r2SCAN+rVV10 shifted to the HSE06 gap gives C$_{13}$H$_{12}$Br$_2$N$_4$OPb in P$\bar{1}$ a principal refractive index at 589 nm (41° from b) of 1.74, a refractive index at 589 nm in a direction 24° from the a axis of 2.03 and a refractive index n for 589 nm light polarised at 38° to the c axis of 2.26. r2SCAN shifted to the HSE06 gap predicts that Ba$_8$HfTi$_7$O$_{24}$ in I4mm has an ordinary index n$_o$ at 589 nm (E ⊥ c) of 2.30 and a refractive index n$_c$ at 589 nm of 2.25.